DFT results

With HSE06 (relaxed in HSE06), we obtain for interstitial H in amorphous In2O3 (in cells of 150 atoms) (Fermi energy at E$_C$, chemical potential set by ½H$_2$) (remark: a learned potential made the glass; not checked against measurements) a SD over samples of the formation energy at the ground-state site, q = +1 of 0.11 eV and a SD over samples of E$_f$ at the most stable site (q = -1, hydride only at q = -1) of 0.23 eV.